First-principles data

We ran revTPSS on an ultrathin sheet of ScSbSeTe2 (under an in-plane biaxial strain of +2.4%) and found that its calculated lowest direct band-gap energy E_dir is 0.894 eV.